- O6PdSrW (P312, trigonal): r2SCAN meta-GGA rms displacement at 298 K (O, c) 0.101 Å, rms displacement at 298 K (O, perpendicular to c) 0.091 Å
- K2Pd3Se4 (Fddd): r2SCAN+rVV10 rms displacement at 298 K (Se, c) 0.120 Å
- CuInSe2 (P3m1): r2SCAN+rVV10 rms displacement at 298 K (Cu, c) 0.155 Å, rms displacement at 298 K (Cu, perpendicular to c) 0.145 Å, rms displacement at 298 K (In, c) 0.117 Å, rms displacement at 298 K (In, perpendicular to c) 0.122 Å, rms displacement at 298 K (Se, c) 0.111 Å, rms displacement at 298 K (Se, perpendicular to c) 0.120 Å
- BiCrO6Sb (P4_2nm, tetragonal): r2SCAN+U rms displacement at 298 K (O, c) 0.071 Å, rms displacement at 298 K (O, perpendicular to c) 0.089 Å
- Bi2MgMnO6 (R3, rhombohedral): r2SCAN+U rms displacement at 298 K (Bi, c) 0.071 Å, rms displacement at 298 K (Bi, perpendicular to c) 0.082 Å, rms displacement at 298 K (Mg, c) 0.073 Å, rms displacement at 298 K (Mg, perpendicular to c) 0.073 Å, rms displacement at 298 K (Mn, c) 0.060 Å, rms displacement at 298 K (Mn, perpendicular to c) 0.059 Å
- NiP2S6 (C2, monoclinic): r2SCAN+rVV10 rms displacement at 298 K (S, a) 0.100 Å, rms displacement at 298 K (S, b) 0.102 Å, rms displacement at 298 K (S, c) 0.126 Å
- PtSi3P2 (P1): r2SCAN meta-GGA rms displacement at 298 K (Pt, a) 0.056 Å, rms displacement at 298 K (Pt, b) 0.056 Å, rms displacement at 298 K (Pt, c) 0.056 Å, rms displacement at 298 K (Si, a) 0.067 Å, rms displacement at 298 K (Si, b) 0.065 Å, rms displacement at 298 K (Si, c) 0.067 Å
- C2H6KN4O4P (Fdd2): r2SCAN+rVV10 rms displacement at 298 K (N, a) 0.136 Å, rms displacement at 298 K (N, b) 0.111 Å, rms displacement at 298 K (N, c) 0.156 Å, rms displacement at 298 K (H, a) 0.178 Å, rms displacement at 298 K (H, b) 0.153 Å, rms displacement at 298 K (H, c) 0.200 Å
- NaGe3P3 (Pmc21): r2SCAN meta-GGA rms displacement at 298 K (P, a) 0.091 Å, rms displacement at 298 K (P, b) 0.102 Å, rms displacement at 298 K (P, c) 0.105 Å
- ordered Cd0.8Zn0.2Se (R3m, rhombohedral): r2SCAN+rVV10 rms displacement at 298 K (Cd, c) 0.156 Å, rms displacement at 298 K (Cd, perpendicular to c) 0.153 Å, rms displacement at 298 K (Zn, c) 0.132 Å, rms displacement at 298 K (Zn, perpendicular to c) 0.132 Å, rms displacement at 298 K (Se, c) 0.132 Å, rms displacement at 298 K (Se, perpendicular to c) 0.132 Å
- Lu(CH3ON)2(HCO2)3 (C2, monoclinic): r2SCAN meta-GGA rms displacement at 298 K (Lu, a) 0.083 Å, rms displacement at 298 K (Lu, b) 0.097 Å, rms displacement at 298 K (Lu, c) 0.093 Å, rms displacement at 298 K (C, a) 0.139 Å, rms displacement at 298 K (C, b) 0.138 Å, rms displacement at 298 K (C, c) 0.128 Å
- CoMgO4Pd (Imma, orthorhombic): r2SCAN+U rms displacement at 298 K (Mg, a) 0.078 Å, rms displacement at 298 K (Mg, b) 0.074 Å, rms displacement at 298 K (Mg, c) 0.074 Å, rms displacement at 298 K (Co, a) 0.071 Å, rms displacement at 298 K (Co, b) 0.072 Å, rms displacement at 298 K (Co, c) 0.074 Å
- Mg2MnO6Ta (P1, triclinic): r2SCAN+U rms displacement at 298 K (Ta, a) 0.055 Å, rms displacement at 298 K (Ta, b) 0.054 Å, rms displacement at 298 K (Ta, c) 0.054 Å, rms displacement at 298 K (O, a) 0.070 Å, rms displacement at 298 K (O, b) 0.069 Å, rms displacement at 298 K (O, c) 0.071 Å
- AgO6RuSr2 (R3, rhombohedral): r2SCAN meta-GGA rms displacement at 298 K (O, c) 0.127 Å, rms displacement at 298 K (O, perpendicular to c) 0.122 Å
- tugtupite (AlBeClNa4O12Si4): r2SCAN meta-GGA rms displacement at 298 K (Na, c) 0.119 Å, rms displacement at 298 K (Na, perpendicular to c) 0.123 Å, rms displacement at 298 K (Be, c) 0.080 Å, rms displacement at 298 K (Be, perpendicular to c) 0.083 Å, rms displacement at 298 K (Al, c) 0.071 Å, rms displacement at 298 K (Al, perpendicular to c) 0.077 Å
- MgZnTe2 (Cm): r2SCAN+rVV10 rms displacement at 298 K (Mg, a) 0.139 Å, rms displacement at 298 K (Mg, b) 0.141 Å, rms displacement at 298 K (Mg, c) 0.136 Å, rms displacement at 298 K (Zn, a) 0.131 Å, rms displacement at 298 K (Zn, b) 0.134 Å, rms displacement at 298 K (Zn, c) 0.139 Å